Relaxed structures from a DFT study of these cases:
- MoO2Cl2 adsorbed on a full inhibitor layer of butylphosphonic acid (bound by BuPO3H2 → PC4H10O3* + ½ H2; 5.4 per nm²) on bare Co(0001)
- the reaction [C4H9O3P]H* + MoO2Cl2 → [C4H9O3P]MoOCl2(OH)* at a full inhibitor layer of butylphosphonic acid (bound by BuPO3H2 → PC4H10O3* + ½ H2; 5.4 per nm²) on bare Co(0001)
- the reaction MoO2Cl2 → MoOCl2* + O* at a full inhibitor layer of butylphosphonic acid (bound by BuPO3H2 → PC4H10O3* + ½ H2; 5.4 per nm²) on bare Co(0001)
- the reaction MoO2Cl2 → MoO2Cl* + Cl* at a full inhibitor layer of butylphosphonic acid (bound by BuPO3H2 → PC4H10O3* + ½ H2; 5.4 per nm²) on bare Co(0001)
- MoO2Cl2 adsorbed on a full inhibitor layer of butylphosphonic acid (bound by BuPO3H2 → PC4H10O3* + ½ H2; 5.4 per nm²), less one molecule per cell, on bare Co(0001)
- the reaction MoO2Cl2 → MoOCl2* + O* at a full inhibitor layer of butylphosphonic acid (bound by BuPO3H2 → PC4H10O3* + ½ H2; 5.4 per nm²), less one molecule per cell, on bare Co(0001)
- the reaction [C4H9O3P]H* + MoO2Cl2 → [C4H9O3P]MoOCl2(OH)* at a full inhibitor layer of butylphosphonic acid (bound by BuPO3H2 → PC4H10O3* + ½ H2; 5.4 per nm²), less one molecule per cell, on bare Co(0001)

They can include metastable forms and reference structures, such as a clean host or a free molecule. Learned potentials proposed many of the starting structures, and made any amorphous part.

A slab (C28Cl2Co112H70MoO23P7, net moment 202.4 μB), relaxed in r2SCAN+rVV10 with the first 56 atoms held:
243
Lattice="13.0347 0 0 -6.5174 11.2884 0 0 0 30" pbc="T T F"
Co 3.724 0.537 6
Co 10.242 0.537 6
Co -0.466 1.344 6
Co 6.052 1.344 6
Co 1.862 2.15 6
Co 8.38 2.15 6
Co 4.19 2.957 6
Co 10.707 2.957 6
Co 0 3.763 6
Co 6.517 3.763 6
Co 2.328 4.569 6
Co 8.845 4.569 6
Co -1.862 5.375 6
Co 4.655 5.375 6
Co 0.465 6.182 6
Co 6.983 6.182 6
Co -3.724 6.988 6
Co 2.793 6.988 6
Co -1.397 7.794 6
Co 5.121 7.794 6
Co 0.931 8.601 6
Co 7.448 8.601 6
Co -3.259 9.407 6
Co 3.259 9.407 6
Co -0.931 10.213 6
Co 5.586 10.213 6
Co -5.121 11.02 6
Co 1.397 11.02 6
Co 5.121 0.269 8.001
Co 11.638 0.269 8.001
Co 0.931 1.075 8.001
Co 7.448 1.075 8.001
Co 3.259 1.881 8.001
Co 9.776 1.881 8.001
Co -0.931 2.688 8.001
Co 5.586 2.688 8.001
Co 1.397 3.494 8.001
Co 7.914 3.494 8.001
Co 3.724 4.3 8.001
Co 10.242 4.3 8.001
Co -0.465 5.107 8.001
Co 6.052 5.107 8.001
Co 1.862 5.913 8.001
Co 8.38 5.913 8.001
Co -2.328 6.719 8.001
Co 4.19 6.719 8.001
Co 0 7.526 8.001
Co 6.517 7.526 8.001
Co -4.19 8.332 8.001
Co 2.328 8.332 8.001
Co -1.862 9.138 8.001
Co 4.655 9.138 8.001
Co 0.466 9.945 8.001
Co 6.983 9.945 8.001
Co -3.724 10.751 8.001
Co 2.793 10.751 8.001
Co 3.705 0.574 10.032
Co -0.473 1.367 10.048
Co 6.062 1.382 10.031
Co 2.375 4.554 10.045
Co 7.002 6.187 10.01
Co -3.7 7.008 10.007
Co 2.811 7.019 10.007
Co -1.381 7.818 9.995
Co 5.134 7.821 10.044
Co 7.464 8.622 10.017
Co 3.274 9.414 10.044
Co -5.106 11.03 10.038
Co 10.247 0.559 10.052
Co 1.881 2.184 10.059
Co 8.38 2.159 10.108
Co 10.712 2.946 10.072
Co 4.225 2.973 10.144
Co -0.007 3.774 10.147
Co 6.549 3.766 10.097
Co 8.868 4.549 10.073
Co -1.823 5.371 10.074
Co 4.652 5.365 10.073
Co 0.464 6.152 10.053
Co 0.931 8.621 10.089
Co -3.244 9.437 10.065
Co -0.889 10.227 10.056
Co 5.58 10.217 10.075
Co 1.39 10.999 10.096
Co 5.076 0.284 11.855
Co 0.951 1.112 11.899
Co 6.09 5.169 11.935
Co 1.948 5.923 11.858
Co 8.41 5.939 11.887
Co -2.317 6.725 11.884
Co -0.027 7.43 11.93
Co 6.51 7.555 11.921
Co 2.835 10.791 11.94
Co 11.714 0.268 12.015
Co 7.39 1.031 11.97
Co 9.741 1.852 12.046
Co 1.414 3.549 12.01
Co 10.314 4.326 11.986
Co 4.228 6.755 11.956
Co -4.218 8.318 12.007
Co 2.345 8.316 11.984
Co -1.824 9.12 11.955
Co 4.603 9.151 12.04
Co 6.989 9.962 11.957
Co -3.751 10.775 12.028
Co 3.261 1.918 12.057
Co -0.951 2.656 12.052
Co 5.655 2.712 12.082
Co 7.969 3.543 12.135
Co 3.767 4.341 12.153
Co 0.429 9.904 12.387
Co -0.409 5.111 12.531
O 5.568 6.511 13.561
O 6.361 10.969 13.648
O 1.295 8.397 13.696
O 9.638 0.722 13.84
O -1.341 9.425 13.811
O 0.989 4.101 13.943
O -2.537 4.825 13.924
O 0.745 11.254 13.924
O -0.492 6.646 13.976
Cl 8.57 7.152 14.032
O -3.919 10.769 14.027
O 3.344 1.943 14.061
O -0.858 2.435 14.129
O 5.772 2.566 14.072
Mo -3.119 9.24 14.108
O 8.169 3.847 14.191
O 3.923 4.751 14.196
O 4.581 9.292 14.173
H 1.673 5.425 14.63
H 5.855 0.139 14.707
P 5.001 5.663 14.74
P 0.67 7.364 14.663
P 5.752 10.088 14.75
P 8.543 0.171 14.764
H 2.189 1.88 14.767
H 7.023 8.32 14.823
H 3.291 9.693 14.835
P 4.654 1.924 14.86
H 10.923 2.587 14.886
P 0.318 3.057 14.878
P 9.494 4.184 14.883
H 6.833 4.401 14.875
O 1.765 6.317 15.068
O 5.062 0.447 15.22
O 1.31 1.981 15.356
O 6.198 4.94 15.444
O 6.818 9.105 15.364
O 2.556 10.13 15.387
O 10.162 2.904 15.486
H 3.737 7.434 15.665
H 11.157 0.529 15.905
H 7.447 1.922 15.902
H -0.452 8.967 15.963
H -0.897 4.678 16.102
H 8.512 5.978 16.124
C 4.475 6.744 16.068
C 8.093 1.102 16.229
C 0.291 8.199 16.186
C 5.389 11.077 16.19
H 3.62 3.45 16.308
H 5.361 7.328 16.335
H 12.836 0.336 16.38
C -0.139 3.938 16.37
C 9.194 5.167 16.363
H 1.221 8.724 16.424
C 4.302 2.615 16.476
Cl -3.096 8.794 16.455
H 9.01 1.559 16.595
H 0.767 4.503 16.623
H -2.89 5.642 16.628
H 5.227 3.039 16.876
H 2.868 1.064 16.97
H 3.066 5.419 17.023
H 0.008 11.102 17.035
H 7.728 3.845 17.237
H -1.106 6.868 17.151
H 4.114 9.63 17.168
H -1.464 2.536 17.338
C 3.936 6.021 17.301
C 7.462 0.275 17.356
C 3.688 1.605 17.45
C -0.149 7.348 17.372
C 4.96 10.274 17.42
C 8.624 4.392 17.549
C -0.561 3.1 17.575
H 0.581 6.555 17.561
H 1.625 10.75 17.629
H 4.43 0.847 17.714
H 4.692 5.331 17.691
H 5.781 9.619 17.727
H 0.224 2.372 17.805
H 9.342 3.644 17.902
H 2.79 7.699 17.992
H 10.318 0.601 18.232
H 6.536 1.967 18.308
H 7.561 6.097 18.296
H 2.459 3.077 18.419
C 3.531 6.998 18.397
H -0.946 9.067 18.362
H -1.547 4.756 18.523
C 7.211 1.148 18.581
C -0.295 8.223 18.612
C 4.566 11.183 18.577
C 3.168 2.29 18.707
C 8.25 5.338 18.685
H 4.398 7.604 18.68
C -0.819 3.982 18.791
H 11.945 0.503 18.869
H 8.152 1.625 18.88
H 0.684 8.651 18.86
H 0.103 4.516 19.047
H 9.144 5.883 19.01
H 1.654 0.811 19.171
H 3.995 2.802 19.216
H 2.09 5.699 19.362
H 3.157 9.83 19.52
H -0.838 11.202 19.498
H 6.693 4.115 19.57
C 2.966 6.3 19.624
H -1.852 7.09 19.597
C 2.495 1.313 19.661
C 6.63 0.382 19.761
H 10.779 2.693 19.779
C -0.859 7.488 19.818
C 4.041 10.418 19.783
C 7.615 4.622 19.869
H 3.192 0.535 19.982
C -1.319 3.21 20.003
H 3.704 5.625 20.066
H -0.222 6.651 20.112
H 0.79 10.877 20.087
H 4.793 9.726 20.17
H -0.594 2.455 20.317
H 8.287 3.863 20.28
H 2.661 7.015 20.391
H 6.454 1.044 20.612
H 2.116 1.814 20.554
H 3.762 11.096 20.593
H 7.368 5.318 20.672
H -0.952 8.155 20.678
H -1.498 3.876 20.849

A slab (C28Co112H70O21P7, net moment 202.3 μB), relaxed in r2SCAN+rVV10 with the first 56 atoms held:
238
Lattice="13.0347 0 0 -6.5174 11.2884 0 0 0 27.5" pbc="T T F"
Co 3.724 0.537 6
Co 10.242 0.537 6
Co -0.466 1.344 6
Co 6.052 1.344 6
Co 1.862 2.15 6
Co 8.38 2.15 6
Co 4.19 2.957 6
Co 10.707 2.957 6
Co 0 3.763 6
Co 6.517 3.763 6
Co 2.328 4.569 6
Co 8.845 4.569 6
Co -1.862 5.375 6
Co 4.655 5.375 6
Co 0.465 6.182 6
Co 6.983 6.182 6
Co -3.724 6.988 6
Co 2.793 6.988 6
Co -1.397 7.794 6
Co 5.121 7.794 6
Co 0.931 8.601 6
Co 7.448 8.601 6
Co -3.259 9.407 6
Co 3.259 9.407 6
Co -0.931 10.213 6
Co 5.586 10.213 6
Co -5.121 11.02 6
Co 1.397 11.02 6
Co 5.121 0.269 8.001
Co 11.638 0.269 8.001
Co 0.931 1.075 8.001
Co 7.448 1.075 8.001
Co 3.259 1.881 8.001
Co 9.776 1.881 8.001
Co -0.931 2.688 8.001
Co 5.586 2.688 8.001
Co 1.397 3.494 8.001
Co 7.914 3.494 8.001
Co 3.724 4.3 8.001
Co 10.242 4.3 8.001
Co -0.465 5.107 8.001
Co 6.052 5.107 8.001
Co 1.862 5.913 8.001
Co 8.38 5.913 8.001
Co -2.328 6.719 8.001
Co 4.19 6.719 8.001
Co 0 7.526 8.001
Co 6.517 7.526 8.001
Co -4.19 8.332 8.001
Co 2.328 8.332 8.001
Co -1.862 9.138 8.001
Co 4.655 9.138 8.001
Co 0.466 9.945 8.001
Co 6.983 9.945 8.001
Co -3.724 10.751 8.001
Co 2.793 10.751 8.001
Co 3.765 0.533 10.036
Co -0.452 1.335 10.041
Co 1.88 2.173 10.022
Co 4.214 2.991 10.027
Co 10.69 2.981 10.044
Co 0.016 3.795 10.031
Co 2.805 6.989 10.045
Co -1.379 7.804 10.032
Co -5.093 11.036 10.015
Co 10.278 0.553 10.057
Co 6.066 1.342 10.067
Co 8.378 2.161 10.062
Co 6.537 3.785 10.089
Co 2.345 4.584 10.065
Co 8.851 4.577 10.083
Co -1.862 5.384 10.051
Co 4.676 5.386 10.113
Co 0.454 6.186 10.079
Co 6.968 6.187 10.06
Co -3.731 7.009 10.057
Co 5.107 7.817 10.109
Co 0.929 8.615 10.076
Co 7.48 8.592 10.079
Co -3.254 9.395 10.074
Co 3.288 9.418 10.057
Co -0.892 10.23 10.077
Co 5.581 10.226 10.11
Co 1.417 11.023 10.078
Co 0.986 1.114 11.931
Co 3.291 1.879 11.874
Co -0.962 2.697 11.873
Co 5.583 2.676 11.946
Co -2.337 6.763 11.936
Co 2.358 8.351 11.919
Co -1.827 9.118 11.94
Co 7.044 10.003 11.918
Co -3.679 10.777 11.942
Co 7.435 1.049 12.011
Co 9.793 1.854 11.97
Co 1.354 3.479 11.971
Co 3.68 4.249 12.03
Co 10.232 4.321 12.033
Co -0.55 5.055 12.021
Co 1.837 5.928 11.982
Co 8.387 5.975 11.965
Co 4.13 6.68 12.029
Co 0.005 7.53 12.032
Co 6.51 7.532 11.973
Co 2.855 10.772 11.96
Co 5.126 0.245 12.063
Co 11.71 0.35 12.094
Co 7.877 3.504 12.06
Co 6.07 5.115 12.09
Co 0.502 9.946 12.078
Co -4.163 8.395 12.168
Co 4.782 9.162 12.196
O 8.464 2.02 13.637
O 3.227 9.553 13.56
O 1.113 2.291 13.697
O 0.97 6.769 13.663
O 9.179 4.41 13.786
O 5.954 8.299 13.795
O 4.314 0.032 13.972
O -0.709 4.927 14.046
O 3.874 6.617 14.068
O -4.707 9.127 14.139
O 3.652 4.123 14.163
O 5.964 5.175 14.19
O 12.065 0.913 14.283
O 0.848 9.657 14.315
H 4.454 2.905 14.542
P 9.021 3.11 14.589
P 4.505 5.34 14.631
H -4.932 10.838 14.594
P 0.389 1.444 14.747
H 10.936 1.947 14.737
P 0.323 5.819 14.7
O 5.215 2.282 14.813
H 2.119 4.543 14.781
H 6.991 6.231 14.802
P 7.135 8.4 14.764
P 2.29 9.485 14.788
H 3.059 7.466 14.913
H 0.206 10.743 14.965
P 4.95 0.777 15.123
O 1.369 0.3 15.203
O 10.338 2.59 15.239
O 7.545 6.957 15.235
O 1.48 5.001 15.389
O 6.35 0.25 15.521
O 2.568 8.144 15.525
H 8.846 0.399 15.635
H 7.102 3.955 15.618
H -0.387 7.801 15.763
H 6.023 10.137 15.881
H -0.415 3.252 15.999
C 7.968 3.407 15.993
C 2.682 10.726 16.011
H -1.445 6.439 16.127
C -0.396 6.748 16.065
H 3.771 10.787 16.096
C 6.597 9.279 16.242
C 0.203 2.388 16.256
H 7.607 2.433 16.339
H -3.28 9.956 16.309
C 4.401 5.438 16.431
H 3.053 1.179 16.504
H 1.193 2.781 16.506
C 4.002 0.66 16.635
H 3.556 6.099 16.646
H 9.114 5.097 16.696
H -5.548 9.689 16.723
H 3.398 3.56 16.771
H 5.301 5.954 16.768
H 4.863 8.115 16.768
H 5.118 3.516 17.112
C 8.692 4.171 17.104
C -2.75 10.51 17.091
H 11.644 1.276 17.194
C 4.222 4.136 17.204
C 5.781 8.474 17.241
H -1.785 10.007 17.224
H 0.986 10.084 17.198
H 1.337 6.923 17.33
H 4.583 1.207 17.385
C -0.386 1.633 17.442
C 0.31 6.558 17.41
C 2.028 10.383 17.356
H 9.533 3.572 17.47
H 0.376 5.491 17.647
H 6.352 7.592 17.552
H 0.219 0.746 17.658
H 2.534 9.515 17.791
H 8.023 1.099 17.903
H 6.958 5.153 17.899
H -4.266 8.436 18.125
H 4.803 10.145 18.186
C 8.569 0.256 18.338
C 7.768 4.513 18.266
H -0.5 8.34 18.298
H -4.491 10.982 18.252
C -3.536 10.463 18.398
H 9.602 0.598 18.472
H -1.127 3.359 18.487
C -0.402 7.277 18.546
C 5.416 9.286 18.479
H 7.293 3.597 18.638
H -1.422 6.886 18.634
C -0.448 2.521 18.682
C 3.922 4.405 18.675
H 3.004 5.002 18.744
H 0.54 2.965 18.851
C -3.781 9.045 18.894
H 6.328 9.703 18.922
H 8.975 6.134 19.043
H 2.988 2.487 19.074
H 4.721 5.024 19.101
H 3.783 7.99 19.077
H -2.84 8.555 19.149
H -2.999 11.036 19.164
C 8.505 5.214 19.399
H 4.701 2.549 19.485
C 3.773 3.127 19.488
C 4.679 8.444 19.511
H 0.399 10.861 19.558
C 1.441 11.172 19.681
H 11.153 1.336 19.806
H 9.293 4.575 19.807
H 1.339 7.539 19.808
H -4.416 9.03 19.782
C -0.886 1.769 19.931
C 0.33 7.123 19.872
H 5.314 7.629 19.87
H 0.424 6.069 20.145
H 1.979 10.339 20.14
H -0.198 0.948 20.152
H 7.832 5.478 20.217
H 7.976 0.722 20.381
H 4.373 9.036 20.375
H 3.517 3.338 20.528
H -0.19 7.635 20.684
H -0.916 2.423 20.804

A slab (C28Cl2Co112H70MoO23P7, net moment 200.8 μB), relaxed in r2SCAN+rVV10 with the first 56 atoms held:
243
Lattice="13.0347 0 0 -6.5174 11.2884 0 0 0 30" pbc="T T F"
Co 3.724 0.537 6
Co 10.242 0.537 6
Co -0.466 1.344 6
Co 6.052 1.344 6
Co 1.862 2.15 6
Co 8.38 2.15 6
Co 4.19 2.957 6
Co 10.707 2.957 6
Co 0 3.763 6
Co 6.517 3.763 6
Co 2.328 4.569 6
Co 8.845 4.569 6
Co -1.862 5.375 6
Co 4.655 5.375 6
Co 0.465 6.182 6
Co 6.983 6.182 6
Co -3.724 6.988 6
Co 2.793 6.988 6
Co -1.397 7.794 6
Co 5.121 7.794 6
Co 0.931 8.601 6
Co 7.448 8.601 6
Co -3.259 9.407 6
Co 3.259 9.407 6
Co -0.931 10.213 6
Co 5.586 10.213 6
Co -5.121 11.02 6
Co 1.397 11.02 6
Co 5.121 0.269 8.001
Co 11.638 0.269 8.001
Co 0.931 1.075 8.001
Co 7.448 1.075 8.001
Co 3.259 1.881 8.001
Co 9.776 1.881 8.001
Co -0.931 2.688 8.001
Co 5.586 2.688 8.001
Co 1.397 3.494 8.001
Co 7.914 3.494 8.001
Co 3.724 4.3 8.001
Co 10.242 4.3 8.001
Co -0.465 5.107 8.001
Co 6.052 5.107 8.001
Co 1.862 5.913 8.001
Co 8.38 5.913 8.001
Co -2.328 6.719 8.001
Co 4.19 6.719 8.001
Co 0 7.526 8.001
Co 6.517 7.526 8.001
Co -4.19 8.332 8.001
Co 2.328 8.332 8.001
Co -1.862 9.138 8.001
Co 4.655 9.138 8.001
Co 0.466 9.945 8.001
Co 6.983 9.945 8.001
Co -3.724 10.751 8.001
Co 2.793 10.751 8.001
Co 6.065 1.35 10.022
Co 1.875 2.167 10.034
Co 8.39 2.185 10.031
Co 10.729 2.965 10.017
Co 2.337 4.591 10.047
Co -1.85 5.369 10.016
Co 2.805 6.992 10.025
Co -1.355 7.827 9.996
Co 5.136 7.82 10.04
Co -0.894 10.247 10.035
Co 3.712 0.525 10.085
Co 10.269 0.529 10.091
Co -0.472 1.332 10.074
Co 4.186 2.975 10.052
Co 0.014 3.798 10.062
Co 6.539 3.763 10.07
Co 8.843 4.568 10.103
Co 4.682 5.363 10.055
Co 0.458 6.209 10.116
Co 7.006 6.164 10.066
Co -3.737 6.991 10.055
Co 0.927 8.623 10.089
Co 7.479 8.622 10.08
Co -3.253 9.419 10.056
Co 3.295 9.427 10.079
Co 5.613 10.222 10.127
Co -5.108 11.017 10.073
Co 1.435 11.008 10.066
Co -2.276 6.757 11.844
Co 0.986 1.107 11.939
Co 7.483 1.085 11.894
Co 9.757 1.876 11.948
Co 5.583 2.685 11.934
Co 4.197 6.715 11.909
Co 6.521 7.506 11.893
Co 2.347 8.344 11.91
Co -1.848 9.18 11.897
Co 5.156 0.314 11.963
Co 3.313 1.891 11.997
Co -0.866 2.7 11.994
Co 1.391 3.484 11.975
Co 3.67 4.32 12.008
Co 10.235 4.373 12.013
Co -0.499 5.13 12.033
Co 6.046 5.128 12.018
Co 1.859 5.936 11.993
Co 11.659 0.231 12.123
Co 7.868 3.487 12.1
Co -4.201 8.32 12.083
Co 4.661 9.095 12.081
Co 7.005 9.939 12.079
Co 0.484 9.992 12.068
Co -3.713 10.721 12.1
Co 2.827 10.773 12.083
Co 8.424 5.897 12.164
Co 0.05 7.577 12.175
O 10.663 2.949 13.11
O 4.56 1.462 13.599
O 0.561 2.273 13.601
O 8.555 7.063 13.651
O 1.231 6.707 13.756
O 5.8 5.582 13.932
Cl -1.583 8.235 13.925
O 3.584 4.372 14.024
O 7.045 9.646 14.05
O 11.789 0.604 14.09
O 4.814 8.498 14.079
O 0.554 9.963 14.125
O -3.525 10.884 14.117
O 2.738 11.183 14.094
O 7.715 3.117 14.191
Mo -2.809 6.153 14.158
O -0.798 5.317 14.343
P 4.033 0.517 14.733
P -0.164 1.454 14.715
H 2.336 4.504 14.664
H 3.489 8.719 14.699
H 6.361 3.258 14.81
P 4.844 4.792 14.806
P 0.557 5.838 14.841
H -0.612 10.575 14.788
H 7.485 7.287 14.88
P 6.06 8.877 14.917
P 1.86 10.217 14.883
H -5.233 11.14 14.892
H 9.543 1.365 14.951
O 9.716 4.446 15.005
O 1.456 4.627 15.198
O 2.59 8.866 15.167
P 8.71 3.364 15.327
O 0.902 0.573 15.448
O 5.546 3.515 15.362
O -1.29 11.052 15.379
O 6.793 7.628 15.516
O 9.44 2.032 15.683
H -1.415 3.206 15.683
H 2.632 2.079 15.857
H 3.629 6.456 15.947
C 3.471 1.447 16.148
C -0.661 2.515 16.058
H 4.833 10.517 16.058
H -0.322 7.56 16.199
H 7.404 0.51 16.316
H 0.232 3.106 16.278
C 4.354 5.698 16.264
H 4.306 2.101 16.392
C 0.39 6.749 16.36
Cl -3.049 7.028 16.417
C 5.528 9.744 16.395
H 1.366 7.207 16.544
C 1.49 10.906 16.496
H 7.351 4.776 16.631
H 5.249 6.238 16.584
H 6.414 10.26 16.768
C 8.02 3.948 16.884
H 2.445 11.258 16.896
H 11.059 1.137 17.083
H 2.917 4.297 17.091
H -0.131 9.604 17.11
H -4.095 11.069 17.077
H 4.024 8.387 17.176
C 11.912 1.775 17.315
H 8.888 4.429 17.35
H -0.987 5.365 17.265
C 3.129 0.565 17.354
H 6.478 2.538 17.441
C 3.806 4.847 17.412
C -0.06 5.877 17.532
C 4.92 8.908 17.523
C 0.796 10.011 17.522
H 4.037 0.057 17.695
H -0.324 1.118 17.674
H 4.553 4.098 17.694
H 0.691 5.105 17.73
H 5.637 8.146 17.842
H 1.441 9.162 17.772
C 7.382 2.983 17.868
H 10.784 3.455 18.027
H 1.695 1.972 18.11
H 8.075 2.161 18.07
H 2.728 6.461 18.324
C -1.514 2.745 18.42
H 3.86 10.573 18.37
H 6.382 0.389 18.478
C 2.55 1.399 18.489
H -0.976 7.533 18.511
C 3.467 5.708 18.621
H -0.64 3.343 18.695
C 4.556 9.799 18.708
H 3.291 2.141 18.804
C -0.298 6.718 18.778
C 0.477 10.821 18.775
H 4.358 6.268 18.922
H 6.378 4.538 18.964
H 5.452 10.332 19.042
H 0.646 7.186 19.083
C 7.044 3.693 19.176
H 1.41 11.241 19.173
H 10.057 1.491 19.419
H -5.165 11.123 19.388
H 2.054 4.33 19.524
H -1.186 9.636 19.502
H 7.961 4.13 19.587
H 3.022 8.535 19.583
C 2.122 0.555 19.68
C 10.963 2.056 19.657
H -1.851 5.502 19.664
H 5.487 2.323 19.823
C 2.94 4.908 19.802
C -0.887 5.936 19.942
C 3.939 9.05 19.88
C -0.243 10.047 19.868
H 11.687 1.353 20.077
H -3.552 11.275 20.08
C 6.405 2.776 20.21
H 3.692 4.202 20.164
H 0.361 9.215 20.236
H -0.23 5.12 20.254
H 4.626 8.299 20.278
H 10.71 2.78 20.435
H 1.719 1.17 20.486
H 7.081 1.962 20.482
H 2.665 5.561 20.633
H 3.687 9.735 20.693
H -0.468 10.696 20.717
H -1.048 6.582 20.807
H 6.151 3.319 21.122

A slab (C28Co112H70O21P7, net moment 202.2 μB), relaxed in r2SCAN+rVV10 with the first 56 atoms held:
238
Lattice="13.0347 0 0 -6.5174 11.2884 0 0 0 27.5" pbc="T T F"
Co 3.724 0.537 6
Co 10.242 0.537 6
Co -0.466 1.344 6
Co 6.052 1.344 6
Co 1.862 2.15 6
Co 8.38 2.15 6
Co 4.19 2.957 6
Co 10.707 2.957 6
Co 0 3.763 6
Co 6.517 3.763 6
Co 2.328 4.569 6
Co 8.845 4.569 6
Co -1.862 5.375 6
Co 4.655 5.375 6
Co 0.465 6.182 6
Co 6.983 6.182 6
Co -3.724 6.988 6
Co 2.793 6.988 6
Co -1.397 7.794 6
Co 5.121 7.794 6
Co 0.931 8.601 6
Co 7.448 8.601 6
Co -3.259 9.407 6
Co 3.259 9.407 6
Co -0.931 10.213 6
Co 5.586 10.213 6
Co -5.121 11.02 6
Co 1.397 11.02 6
Co 5.121 0.269 8.001
Co 11.638 0.269 8.001
Co 0.931 1.075 8.001
Co 7.448 1.075 8.001
Co 3.259 1.881 8.001
Co 9.776 1.881 8.001
Co -0.931 2.688 8.001
Co 5.586 2.688 8.001
Co 1.397 3.494 8.001
Co 7.914 3.494 8.001
Co 3.724 4.3 8.001
Co 10.242 4.3 8.001
Co -0.465 5.107 8.001
Co 6.052 5.107 8.001
Co 1.862 5.913 8.001
Co 8.38 5.913 8.001
Co -2.328 6.719 8.001
Co 4.19 6.719 8.001
Co 0 7.526 8.001
Co 6.517 7.526 8.001
Co -4.19 8.332 8.001
Co 2.328 8.332 8.001
Co -1.862 9.138 8.001
Co 4.655 9.138 8.001
Co 0.466 9.945 8.001
Co 6.983 9.945 8.001
Co -3.724 10.751 8.001
Co 2.793 10.751 8.001
Co 10.261 0.552 10.048
Co 6.087 1.352 10.047
Co 6.994 6.174 10.034
Co -3.712 6.998 10.038
Co -1.39 7.802 10.04
Co 5.119 7.81 10.041
Co 7.456 8.629 10.033
Co -3.244 9.442 10.049
Co -0.922 10.234 10.012
Co 1.413 11.037 10.047
Co 3.7 0.553 10.119
Co -0.453 1.358 10.061
Co 1.884 2.169 10.06
Co 8.385 2.162 10.104
Co 4.186 2.965 10.105
Co 10.728 2.959 10.053
Co 0.015 3.768 10.075
Co 6.539 3.779 10.088
Co 2.362 4.579 10.078
Co 8.841 4.562 10.077
Co -1.834 5.393 10.052
Co 4.68 5.362 10.084
Co 0.477 6.195 10.061
Co 2.806 7 10.061
Co 0.945 8.594 10.053
Co 3.281 9.403 10.066
Co 5.6 10.21 10.096
Co -5.106 11.017 10.083
Co 5.15 0.289 11.943
Co 0.967 1.08 11.939
Co 5.635 2.689 11.949
Co 10.272 4.342 11.934
Co 4.213 6.731 11.946
Co 6.554 7.528 11.878
Co -4.191 8.358 11.911
Co -1.84 9.144 11.933
Co 0.454 9.937 11.917
Co 2.809 10.736 11.934
Co 11.67 0.268 11.974
Co 9.785 1.905 12.008
Co -0.932 2.712 12.028
Co 1.426 3.492 12.002
Co -0.446 5.101 11.997
Co 1.883 5.887 11.982
Co 8.412 5.946 11.987
Co -2.357 6.745 11.993
Co -0.062 7.557 12.014
Co 2.285 8.385 12.032
Co 7.467 1.032 12.05
Co 7.942 3.475 12.092
Co 3.765 4.312 12.082
Co 6.091 5.15 12.051
Co 4.659 9.11 12.051
Co 6.994 9.958 12.076
Co -3.702 10.688 12.119
Co 3.317 1.885 12.167
O 9.691 5.592 13.592
O 0.221 6.227 13.645
O 10.049 0.678 13.68
O 4.593 1.298 13.662
O 2.534 7.207 13.679
O 1.603 2.445 13.789
O 7.551 0.629 14.138
O -0.884 2.64 14.074
O 6.004 5.539 14.089
O 4.62 8.927 14.147
O 6.926 9.967 14.117
O -3.35 10.556 14.128
O 8.322 3.598 14.258
O 3.843 4.214 14.269
P 1.397 6.649 14.558
H 3.37 9.6 14.643
P 4.174 0.232 14.712
P 8.939 0.314 14.685
H 6.33 6.882 14.661
H -6.015 11.264 14.693
P 0.428 2.256 14.764
H -1.834 3.444 14.785
P 9.31 4.647 14.761
H -0.204 11.207 14.777
H 6.911 3.338 14.907
P 5.153 4.599 14.949
H 2.684 4.893 14.865
P 5.945 9.085 14.887
O 2.554 10.078 15.028
O 6.614 7.709 15.185
O -1.031 10.788 15.181
O 0.421 0.806 15.305
O 5.996 3.334 15.337
H 0.175 8.533 15.268
O 10.594 4.033 15.38
O 1.961 5.448 15.361
C 0.785 7.785 15.785
H 3.609 2.122 15.99
H 7.586 5.652 16
H 9.019 6.637 15.992
H 2.424 0.832 16.135
H 8.804 2.161 16.143
H 0.232 4.204 16.085
C 8.665 5.611 16.128
C 3.491 1.049 16.162
H 1.645 8.318 16.194
C 9.102 1.12 16.277
C 0.519 3.178 16.301
H 4.137 6.28 16.26
H 5.246 10.803 16.332
C 4.806 5.446 16.496
H -0.824 6.51 16.504
C 5.681 9.816 16.506
H 10.154 1.114 16.575
H 1.561 3.203 16.627
H 5.75 5.894 16.82
H 7.221 0.261 16.936
C 0.004 7.104 16.911
H 6.675 10 16.929
H 3.839 8.825 17.049
H -1.405 2.553 17.054
C 8.231 0.424 17.329
H 3.285 4.148 17.314
C -0.373 2.613 17.409
H 0.666 6.402 17.431
H -1.329 8.709 17.424
C 4.056 0.65 17.525
H 8.924 3.985 17.54
C 9.026 5.074 17.515
C 4.824 9.023 17.487
H 2.123 10.717 17.53
C 4.234 4.596 17.625
H -2.301 10.856 17.574
H 5.039 1.112 17.669
H -0.06 1.597 17.668
H -2.951 5.277 17.708
H 7.641 7.566 17.676
H 5.282 8.051 17.687
H 4.919 3.768 17.844
C -0.532 8.132 17.904
H 0.262 8.854 18.133
H 7.6 2.147 18.446
H -0.592 4.526 18.358
H 2.145 0.556 18.49
H 2.889 2.139 18.549
H 7.142 5.267 18.527
C 3.103 1.068 18.641
C 8.136 1.208 18.631
C -0.334 3.502 18.647
C 8.156 5.676 18.619
C 8.089 7.199 18.601
H 4.206 10.765 18.585
H 3.269 6.212 18.651
H -3.948 7.64 18.68
C 4.654 9.787 18.797
C 4.009 5.436 18.876
H 9.141 1.488 18.965
H 0.694 3.541 19.027
H -1.803 6.754 19.004
H 4.938 5.968 19.115
C -1.026 7.498 19.197
H 5.645 9.996 19.218
H 6.45 0.074 19.386
H 10.721 3.066 19.396
H 7.493 7.577 19.435
H 2.824 8.798 19.409
H 8.532 5.331 19.589
C 7.434 0.409 19.721
C -1.278 3.027 19.741
H -0.209 6.988 19.716
C 3.809 9.039 19.818
H 2.623 4.111 19.892
H -1.441 8.243 19.878
C 3.633 0.772 20.036
H -1.063 1.994 20.03
H 1.495 10.808 19.979
C 3.567 4.625 20.084
H 4.283 8.098 20.105
H 4.561 1.316 20.226
H -2.67 10.995 20.156
H 4.309 3.863 20.337
H 7.298 0.995 20.632
H -1.203 3.648 20.636
H 3.659 9.629 20.724
H 2.915 1.059 20.807
H 3.426 5.259 20.961
